[MACE-MPA-0 (machine-learned potential)] Ag7Cu2 (space group C2/m), neutral Ag_i, 36-atom cell, Cu-rich: formation energy = 1.50 eV
[r2SCAN+D3(BJ)] ThBrCl (space group P2_1/m): density of states within about 0.4 eV of the Fermi level = 0.434 states/eV per atom